Computed values

Task: estimate the hybrid DFT (HSE06) result for NpRbSe2 (R-3m, no. 166).
Answer: computed electronic band gap 1.38 eV

Q: What does DFT (r2SCAN) give for Ti2MoSi (P4/mmm)?
A: The computed electronic band gap is 0.00 eV.